Formula  Space group  Functional  Energy separation to the next valence band of the same spin [eV]
PbPdIO6  C2, no. 5  r2SCAN  0.90